compound; system; functional; remark; isotropic ¹H hyperfine coupling [MHz]; principal ¹H hyperfine value (smallest in size) [MHz]; principal ¹H hyperfine value (middle in size) [MHz]; principal ¹H hyperfine value (largest in size) [MHz]
amorphous form of InGaZnO₄; "H atom (neighbours Zn at 1.75 Å (which has 4 O); nearest O at 2.52 and 2.56 Å) with the most spin in its sphere at interstitial H (charge 0; as H on metal; nearest metals Zn at 1.8 Å, Zn at 2.3 Å, In at 3.2 Å, Ga at 3.2 Å and In at 3.3 Å)"; r2SCAN; "a learned potential made the glass; the structure isn't a minimum in HSE06; this form is never the stable one in HSE06"; 1030; 1028; 1031; 1033